Simulation summary

formula & symmetry & system & theory & PBEsol rms displacement of Zr along one axis at 298 K [Å] \\
\hline
orthorhombic ZrZnInAl & Pmmm, no. 47 & element: Zr & PBEsol, harmonic & 0.065 \\